Simulation summary

[DFT (PBEsol)] HfZr₂Pt₃ (Immm, no. 71): volume = 18.5 Å³/atom
[PET-OMat-S (machine-learned potential)] Co₂Ir₂Rh (P4/m, no. 83), (1+1) SL: bulk modulus = 209 GPa
[AM05] Hf₄WRu (P4/mmm, no. 123) (remark: doubtful: it includes the strain energy of another functional's geometry): ΔH_f = -0.14 eV atom⁻¹
[optB86b-vdW] BaAg₂ZnSi (Imm2, no. 44): calculated electronic band gap = 0.00 eV
[DFT (PBEsol)] Ce₂CuAgO₂S₂ (P4̄m2, no. 115), (1+1) SL: net magnetization = 0.25 Bohr magnetons per atom
[DFT (r2SCAN)] VSn (P6/mmm): DOS near E_F (about ±0.4 eV) = 0.699 states/eV per atom
[r2SCAN+rVV10] Sn2CdGeSeSTe2 (Pm), 1 + 1 superlattice: ΔH_f = -0.29 eV atom⁻¹
[hybrid DFT (HSE06)] CuAgO₃ (C2, no. 5), (1+1) SL: calculated electronic band gap = 1.47 eV